Simulation summary

According to optB88-vdW, monoclinic Rb2CaThTe4 (P2/m, monoclinic) has an energy of formation of -1.43 eV per atom.

According to SevenNet-l3i5+D3(BJ) (machine-learned potential), tetragonal Al4NAs2Sb (I-4, tetragonal) has an energy of formation of -0.41 eV per atom.

According to DFT-r2SCAN, hexagonal V2GaC (P63/mmc, hexagonal) has an energy of formation of -0.62 eV per atom.

According to AM05, tetragonal Ti4W (I4/m, tetragonal) (remark: doubtful: it includes the strain energy of another functional's geometry) has an energy of formation of 0.04 eV per atom.

According to DFT-HSE06, HgZn3Te4 (Pmm2) has an energy of formation of -0.53 eV per atom.

According to DFT-HSE06, Heusler Co2FeSn (Fm-3m, cubic) has an energy of formation of -0.23 eV per atom.

At the DFT-HSE06 level, orthorhombic Al2NP (Pmc21, orthorhombic) (remark: doubtful: it includes the strain energy of another functional's geometry) shows an energy of formation of -0.94 eV per atom.

At the SevenNet-l3i5+D3(BJ) (machine-learned potential) level, triclinic LaSeO3F (P-1, triclinic) shows an energy of formation of -2.43 eV per atom.

According to r2SCAN+rVV10, tetragonal Ag4NiAu (P4/mmm, tetragonal) has an energy of formation of 0.09 eV per atom.

According to DFT-HSE06, orthorhombic La2NiSi3 (Pmm2, orthorhombic) has an energy of formation of -0.86 eV per atom.

At the PET-OMat-S (machine-learned potential) level, orthorhombic Ag2CuAl (Imm2, orthorhombic) shows an energy of formation of -0.06 eV per atom.

At the DFT-PBEsol level, tetragonal MgSnZn2Te4 (I-4, tetragonal) shows an energy of formation of -0.34 eV per atom.